Q: What does DFT (LDA) give for Fe6AlCd in Pm-3 (1 + 1 superlattice)?
A: The theoretical bandgap energy is 0.00 eV.

Task: estimate the PET-OMAD-S (machine-learned potential) result for CuAl2Ru2 in P4/m (periodic 1/1 multilayer).
Answer: Hill shear modulus 91.81 GPa, VRH Young's modulus 236.2 GPa, ν_H 0.286, longitudinal sound velocity v_l (polycrystalline) 6.129 km/s, transverse wave speed c_T in a polycrystalline solid 3.353 km/s and Θ_D (elastic) 473.4 K